Calculated properties

Calculations on body-centered cubic tungsten with rev-vdW-DF2 yield an electronic DOS in a window of about ±0.2 eV centered on the Fermi energy of 0.466 states/eV per atom and an average band velocity magnitude at E_F of 7.976 10⁵ m/s.